PBE+D3(BJ) run on Ga4SeS3 (P3m1), +1.5% (0001) biaxial strain finished: electron band mass = 0.16 mₑ
PBE+D3(BJ) run on TlTeCl, freestanding sheet finished: VBM depth below vacuum = 6.57 eV
r²SCAN run on Mg4As2O9 (P-3c1), -2.4% (0001) biaxial strain (remark: doubtful: it includes the strain energy of another functional's geometry) finished: strain energy per atom = -0.932 meV per atom
TASK run on rutile TiO2 (P42/mnm) finished: orientationally averaged effective hole mass (harmonic average) = 2.398 mₑ; vs measured: TiO2 (anatase, I41/amd): hole mass = 0.8 m_e
WC run on FeOCl-type TiNBr (remark: doubtful) finished: electron band mass = 0.27 mₑ
GGA-PBE run on α-GaAsO4 (P3_121), -1.5% (11-20) biaxial strain finished: strain energy per atom = 1.732 meV per atom, average in-plane stress (tensile positive) = -1.124 GPa
GGA-PBEsol run on MoSnS4 (Cmmm) finished: theoretical electronic band gap = 0.00 eV
PET-MAD-S 1.6+D3(BJ) (machine-learned potential) run on Sb2Se2Te (R3m), -1.5% biaxial strain in the (0001) plane finished: lowest zone-center optical phonon frequency (negative if imaginary) = 47.12 cm^-1
WC run on PbPd4Si (Pmmn), lattice parameters set to Pd4GeSi values finished: density of states N(E) averaged over approximately EF ± 0.4 eV = 0.412 states/eV per atom
PET-MAD-S 1.6 (machine-learned potential) run on NbHf3C2N2 (Cm) finished: bulk modulus = 224 GPa
GGA-PBEsol run on beta-PbLi (remark: without LO-TO splitting) finished: highest optical phonon frequency at Γ = 260 cm^-1
rev-vdW-DF2 run on MoSSe (P-6m2), +2% strain applied along the [11-20] axis finished: electron band mass = 0.63 mₑ